a-SiCN:H with 39 at.% H (modeled as Si$_{36}$N$_{22}$C$_{28}$H$_{54}$), reaction Si-CH3 + HF → Si-F + CH4 of one molecule with one Si-CH3 bond, single site chosen for a low-energy transition state: bond length 1.87 Å, Si under attack with 2 N and 2 C neighbors, departing C with 3 H and 1 Si neighbors and angles to the bond of 110°, 111° and 113° by transition-state theory on r²SCAN+rVV10 (remark: not checked against measurements; the glass is a bond-switching model; other bonds change too; may be several orders of magnitude too high; no tunnelling or back reaction) -> base-10 logarithm of the unimolecular rate constant in s⁻¹ for reaction of the pre-reactive complex at 25 °C -17.2, reaction rate per bond at 25 °C in equilibrium with a gas reservoir at 1 bar (log10 of the value in s⁻¹) -17.2
amorphous SiO2, reaction Si-O + HF → Si-F + H-O of one molecule with one Si-O bond, at one 1.62 Å bond picked for a low transition state, with the attacked Si bonded to 4 O, and the leaving O to 2 Si at an angle of 128° to the bond by transition-state theory on r²SCAN+rVV10 (remark: not checked against measurements; a learned potential made the glass; may be several orders of magnitude too high; the highest of 2 saddles; no tunnelling or back reaction) -> base-10 logarithm of the unimolecular rate constant in s⁻¹ for reaction of the pre-reactive complex at 25 °C -1.8, reaction rate per bond at 25 °C in equilibrium with a gas reservoir at 1 bar (log10 of the value in s⁻¹) -2.1